Calculated properties

triclinic SiAsS (P-1)
functional: a photovoltaic cell's simulation (drift-diffusion, with HSE06's gap and AMSET on r2SCAN's bands)
cell efficiency under the laser at 450 nm: 43.6 %
fill factor under the laser at 450 nm: 86 %
short-circuit current per watt under the laser at 450 nm: 360 mA/W
open-circuit voltage under the laser at 450 nm: 1.41 V

monoclinic LiAgAl2Te4 (Pc)
functional: a photovoltaic cell's simulation (drift-diffusion, with HSE06's gap and AMSET on r2SCAN's bands)
cell efficiency under the laser at 450 nm: 53.8 %
fill factor under the laser at 450 nm: 83 %
short-circuit current per watt under the laser at 450 nm: 317 mA/W
open-circuit voltage under the laser at 450 nm: 2.04 V

monoclinic TeS7 (P21/c), light: 450, lifetime: 1, gap: HSE06, bands: semilocal, shift: -0.08
functional: a photovoltaic cell's simulation (drift-diffusion from r2SCAN+rVV10 and HSE06, with an input set by hand)
remark: with an input set by hand
cell efficiency under the laser at 450 nm: 49.7 %
open-circuit voltage under the laser at 450 nm: 1.85 V
short-circuit current per watt under the laser at 450 nm: 318 mA/W
fill factor under the laser at 450 nm: 84 %